First-principles data

Calculations on ordered BaLaSb0.75As0.25 in Amm2 with r2SCAN yield a mean distance from As to its 9 nearest neighbours of 3.460 Å.
With r2SCAN, we obtain for Sc6Co3As2P in C2 a mean distance from As to its 9 nearest neighbours of 2.696 Å and a mean distance from P to its 9 nearest neighbours of 2.647 Å.
Calculations on ZrNbFe2AsP in Pmn21 with r2SCAN yield a mean distance from As to its 9 nearest neighbours of 2.556 Å.